First-principles data

When RuPdPtNi (Pmmm, #47) (on the lattice of RuCoPtNi) is calculated with revPBE, the density of states within about 0.2 eV of the Fermi level is 1.312 states/eV per atom, the mean Fermi velocity is 3.329 10⁵ m/s and the largest spin moment on one atom is 0.000 μB. When BaPd$_2$SbBi (Pmm2, #25) (+2.4% biaxial strain in the (001) plane) is calculated with GGA-PBE, the density of states within about 0.2 eV of the Fermi level is 0.569 states/eV per atom, the energy relative to the unstrained cell is 7.354 meV/atom and the mean in-plane stress, positive in tension is 1.827 GPa. We ran DFT-LDA on α-NiS (+1.2% biaxial strain in the (0001) plane) and found that its density of states within about 0.2 eV of the Fermi level is 0.630 states/eV per atom, its mean Fermi velocity is 3.630 10⁵ m/s, its energy relative to the unstrained cell is 3.090 meV/atom and its mean in-plane stress, positive in tension is 3.280 GPa. When Hg$_2$Sn (Fm$\bar{3}$m, #225) is calculated with r²SCAN+rVV10, the density of states within about 0.2 eV of the Fermi level is 0.348 states/eV per atom, the mean Fermi velocity is 10.92 10⁵ m/s, the elastic constant C11 is 48.17 GPa, the elastic constant C12 is 43.32 GPa and the elastic constant C44 is -1.08 GPa. We ran GGA-PBEsol on Ga4N2PAs (Pm) (+2.4% biaxial strain in the (010) plane) and found that its density of states within about 0.2 eV of the Fermi level is 0.117 states/eV per atom, its energy relative to the unstrained cell is 11.04 meV/atom and its mean in-plane stress, positive in tension is 4.343 GPa. When Si (Pm-3m) is calculated with PW91, the density of states within about 0.2 eV of the Fermi level is 0.427 states/eV per atom and the mean Fermi velocity is 13.09 10⁵ m/s. We ran rSCAN on Hf$_4$TiC$_2$N$_3$ (R3m, #160) and found that its density of states within about 0.2 eV of the Fermi level is 0.245 states/eV per atom. When MoRu (P4/mmm, #123) is calculated with revPBE+SOC, the density of states within about 0.2 eV of the Fermi level is 1.091 states/eV per atom and the mean Fermi velocity is 5.838 10⁵ m/s. We ran LDA (VWN) on NaBa$_3$N (P6$_3$/mmc, #194) (remark: doubtful) and found that its density of states within about 0.2 eV of the Fermi level is 0.782 states/eV per atom. We ran GGA-PBE on VN (P63/mmc) (on the lattice of MoN) and found that its density of states within about 0.2 eV of the Fermi level is 0.499 states/eV per atom and its mean Fermi velocity is 2.434 10⁵ m/s. When TaNbW$_2$ (F$\bar{4}$3m, #216) is calculated with rev-vdW-DF2, the density of states within about 0.2 eV of the Fermi level is 0.695 states/eV per atom, the mean Fermi velocity is 6.941 10⁵ m/s, the shear modulus (Hill average) is 78.44 GPa, the Young's modulus (Hill average) is 212.9 GPa, the elastic constant C11 is 384.4 GPa and the elastic constant C12 is 180.0 GPa. We ran PW91 on LiMg$_2$ (P6$_3$/mmc, #194) (+2% uniaxial strain along [0001]) (remark: doubtful) and found that its density of states within about 0.2 eV of the Fermi level is 0.386 states/eV per atom. We ran rev-vdW-DF2 on Cr2OSeI2 (Pmm2) and found that its density of states within about 0.2 eV of the Fermi level is 0.440 states/eV per atom, its spin polarisation near the Fermi level is 96.69 % and its largest spin moment on one atom is 3.128 μB. When FeCoMn$_2$ (Fm$\bar{3}$m, #225) is calculated with GGA-PBE, the density of states within about 0.2 eV of the Fermi level is 0.922 states/eV per atom, the mean Fermi velocity is 2.677 10⁵ m/s, the spin polarisation near the Fermi level is 76.83 % and the largest spin moment on one atom is 2.296 μB. When LiInTe$_2$ (R$\bar{3}$m, #166) is calculated with GGA-PBEsol (remark: doubtful), the density of states within about 0.2 eV of the Fermi level is 0.226 states/eV per atom. We ran r²SCAN on Ru$_3$Pd$_2$Ge$_2$Si$_3$ (Cmmm, #65) (at 3 GPa) (remark: doubtful) and found that its density of states within about 0.2 eV of the Fermi level is 0.277 states/eV per atom. When HfTa$_2$W$_2$Cr (C2/m, #12) is calculated with GGA-PBEsol, the density of states within about 0.2 eV of the Fermi level is 0.466 states/eV per atom. When TaTiNb$_2$Cu$_4$ (P4mm, #99) (at 16 GPa) is calculated with LDA (VWN), the density of states within about 0.2 eV of the Fermi level is 0.810 states/eV per atom. We ran GGA-PBEsol on B2 PtAl and found that its density of states within about 0.2 eV of the Fermi level is 0.337 states/eV per atom, its mean Fermi velocity is 9.354 10⁵ m/s and its energy relative to the P213 structure is 112.3 meV/atom. We ran DFT-LDA on CoNi$_2$Cu$_2$ (R3m, #160) (at 5 GPa) and found that its density of states within about 0.2 eV of the Fermi level is 0.951 states/eV per atom, its spin polarisation near the Fermi level is -50.58 % and its largest spin moment on one atom is 1.455 μB. We ran GGA-PBEsol on B2 MgAu and found that its density of states within about 0.2 eV of the Fermi level is 0.272 states/eV per atom and its mean Fermi velocity is 13.03 10⁵ m/s. When a freestanding sheet of WMo2ReSe8 (at the lattice parameters of WMo2ReS8) is calculated with GGA-PBE, the density of states within about 0.2 eV of the Fermi level is 0.472 states/eV per atom. We ran DFT-LDA on Nb$_2$CrN$_3$ (P$\bar{6}$m2, #187) (at 4 GPa) (remark: doubtful) and found that its density of states within about 0.2 eV of the Fermi level is 0.448 states/eV per atom. We ran GGA-PBEsol on Au (Fm-3m) and found that its density of states within about 0.2 eV of the Fermi level is 0.284 states/eV per atom, its mean Fermi velocity is 13.36 10⁵ m/s and its melting point is 1107 K. When it is measured, the melting point is 1063 °C (ccp).